Simulation summary

Hg₃STe₂ (Imm2) by WC => cell volume per atom 31.5 Å3/atom